Computed values

Compound, Symmetry, System, Method, Result
FeGa3, P4_2/mnm, "(001) slab, 13.0 Å film", DFT-PBEsol, average distance from each atom to its closest neighbor 2.378 Å; slab thickness d between the centres of the outermost atoms 12.86 Å; shortest nearest-neighbor distance 2.305 Å
Tl2As2TiS6, P-3, "(10-10) slab, 11.4 Å film", DFT-PBE, average distance from each atom to its closest neighbor 2.417 Å; slab thickness d between the centres of the outermost atoms 9.781 Å; shortest nearest-neighbor distance 2.185 Å
FeCoNi, P3m1, "(11-20) surface, 10.0 Å film", DFT-PBE, average distance from each atom to its closest neighbor 2.386 Å; slab thickness d between the centres of the outermost atoms 8.065 Å; shortest nearest-neighbor distance 2.339 Å
SnGeSe4, P2/m, "2D form, 1 layer", PBE+D3(BJ), average distance from each atom to its closest neighbor 2.609 Å; vertical distance between the top and bottom atoms 3.149 Å; lattice constant a 3.707 Å; cell length b 6.432 Å
ScAlN2, P3m1, "(11-20) slab, 5.0 Å film", DFT-PBEsol, average distance from each atom to its closest neighbor 1.891 Å; slab thickness d between the centres of the outermost atoms 3.469 Å; shortest nearest-neighbor distance 1.816 Å
NbSiC2, -, "(11-20) film, about 8 Å thick, with Ti for the outermost Nb", DFT-PBEsol, average distance from each atom to its closest neighbor 1.897 Å; vertical distance between the top and bottom atoms 6.417 Å; nearest-neighbor distance between a substituted site and the rest of the film 1.950 Å
SrAl4, I4/mmm, "(100) slab, 6.6 Å film", DFT-PBEsol, average distance from each atom to its closest neighbor 2.803 Å; slab thickness d between the centres of the outermost atoms 4.721 Å; shortest nearest-neighbor distance 2.612 Å
Ga6TeSe2S3, -, 2D form, DFT-PBE, average distance from each atom to its closest neighbor 2.458 Å; vertical distance between the top and bottom atoms 4.938 Å; lattice constant a 6.553 Å; average distance d_avg from Se to the 3 nearest atoms 2.472 Å; average distance d_avg from Te to the 3 nearest atoms 2.650 Å
TiSnS3Se, Pm, "2D form, 2 layers", PBE+D3(BJ), average distance from each atom to its closest neighbor 2.490 Å; vertical distance between the top and bottom atoms 8.901 Å; average interlayer spacing 5.805 Å
NaNbSeS, P-6m2, "(11-20) slab, 5.1 Å film", DFT (LDA), average distance from each atom to its closest neighbor 2.524 Å; slab thickness d between the centres of the outermost atoms 3.962 Å; shortest nearest-neighbor distance 2.340 Å
HfZr2N3, I4/mmm, "(110) slab, 6.9 Å film", DFT-PBE, average distance from each atom to its closest neighbor 2.212 Å; slab thickness d between the centres of the outermost atoms 4.786 Å; shortest nearest-neighbor distance 2.137 Å
TiAl2N3, Pmmn, "(010) slab, 6.1 Å film", DFT-PBEsol, average distance from each atom to its closest neighbor 2.010 Å; slab thickness d between the centres of the outermost atoms 4.305 Å; shortest nearest-neighbor distance 1.978 Å